compound & space group & system & method & remark & result \\
\hline
hafnon (HfSiO4) & - & complex of a P-on-Si substitution and a Si-on-Hf antisite (PSi–SiHf), charge 0, spin 1/2, about C1 symmetry, nucleus: O with 1 Si at 1.62 Å and 1 Hf at 2.18 Å, 2.3 Å from the atom with the most spin & r²SCAN on HSE06 geometries & in a test radical the isotropic part was over 25% off the all-electron value & isotropic ¹⁷O hyperfine coupling a -119 MHz; axial ¹⁷O hyperfine coupling b (A∥ = a + 2b) -9.08 MHz \\
alpha-Al2O3 & R-3c & interstitial C, charge -2 & DFT-HSE06 & - & on-site force constant of C (softest direction) 20.2 eV/Å²; on-site force constant of C (intermediate direction) 30.9 eV/Å²; on-site force constant of C (stiffest direction) 36.3 eV/Å² \\
Ga vacancy with added 3 H near the interface of amorphous Al2O3 on β-Ga2O3(-201) & - & 2.3 Å deep, β-Ga2O3 side of interface 1 & DFT-HSE06 & one site in one model; includes a wider rearrangement of the stack; not checked against measurements & binding energy (positive if bound) relative to 3 separate atoms of interstitial H 4.3 Å into the β-Ga2O3 (Fermi level at the VBM of β-Ga2O3) -2.92 eV \\
HfO2 & Pca21 & Co at an interstitial site (Co_i), in the lowest-lying minimum on its diffusion path & DFT-PBEsol & not checked against measurements & relaxation volume (charge 0) 8.2 Å³ \\
Ir self-diffusion along the coincidence interface of Ir(111) with Ti-terminated TiN(111) & - & lattices matched 16:13 by surface cells, in-plane rotation 13.9°, TiN lattice strained to fit by 0.8% and 0.8% & DFT-r2SCAN & this method missed its lab check; an idealized interface & migration barrier of the Ir self-interstitial (along [-101]) 2.72 eV; migration barrier of the Ir self-interstitial (along [1-21]) 2.72 eV \\
aqueous conversion of [Sn(C6H5O2)(H2O)2]⁺ (distorted seesaw, singlet, ligand bound by 1 phenolic O and 1 phenolic OH, protonated at coordinated phenolic O) to [Sn(C6H5O2)(H2O)3]⁺ (seesaw, singlet, ligand bound by 1 phenolic O, protonated at phenolic O) & - & balanced by liquid water; ligand, in any protonation state: catecholate & ωB97M-V/SMD//B3LYP-D4 with no outer waters & not checked against measurements & standard Gibbs energy change at 25 °C 19.2 kJ/mol \\
wurtzite ZnO & - & complex of a Na-on-Zn substitution and a Na-on-Zn substitution (NaZn–NaZn), Q = -1, S = 1/2, point group ~Cs & PBEsol on HSE06 geometries & another electronic state than HSE06's & net spin on all the Na atoms 0.01 electrons; net spin on all the O atoms 0.85 electrons; net spin on all the Zn atoms 0.14 electrons \\
SiH2CH3 on dmap-precovered Ni/Si-terminated NiSi(111) (1.9 dmap/nm²) & - & 1.54 nm² cell, dmap: 1-dimethylamino-2-propoxide & r²SCAN+rVV10//rev-vdW-DF2 & the same calculation in rev-vdW-DF2 missed its lab check on clean surfaces; the layer has a lower arrangement that the search missed; the clean surface's cell may differ in width & change in adsorption energy from the clean surface (positive if weaker) 0.10 eV \\
chlorine-passivated germanium (001) surface with 2×1 periodicity & - & neutral Se atom on Ge's site, surface cell area 1.28 nm² & HSE06-D3(BJ)//r²SCAN+rVV10 & r2SCAN+rVV10 missed its lab check; includes a rearrangement of the surface & segregation energy from the ninth atomic layer to the third atomic layer (under a dimer row) (negative if favourable) -0.88 eV \\
Ti on Si's site near the interface of Si4O5N2 on Si(001) & - & 3.1 Å into the Si from interface 1 & TASK & one site in one model & transition level above valence band of Si (0/-1) 0.85 eV \\
amorphous InGaO_x (In/Ga = 1/1) & - & Ga atom (bonded to 4 O; 3.75 Å from the defect) at an O vacancy holding one H (charge +1; as H on metal; the missing O was bonded to 1 In and 2 Ga; nearest metals Ga at 1.6 Å, In at 2.1 Å, Ga at 2.1 Å, In at 3.5 Å and Ga at 3.7 Å) & LAK on r²SCAN geometries & such values missed their lab check; a learned potential made the glass; the sign means little, as η is near 1 & quadrupole coupling C_Q of ⁷¹Ga 17.0 MHz \\
diamond cubic Si & - & complex of a monovacancy and Li at an interstitial site (Vac_Si–Li_i), charge +1, spin 1, about C3v symmetry, nucleus: Li with 3 Si at 2.48 to 2.49 Å, part of the defect, 2.48 Å from the atom with the most spin & DFT-HSE06 & - & isotropic ⁷Li hyperfine coupling a 26.6 MHz; axial ⁷Li hyperfine coupling b (A∥ = a + 2b) -2.78 MHz; quadrupole coupling eQVzz/h of ⁷Li -0.11 MHz; net spin on the atom (in its Voronoi cell) 0.315 electrons; net s spin on the atom (in its PAW sphere) 0.006 electrons; net p spin on the atom (in its PAW sphere) 0.027 electrons \\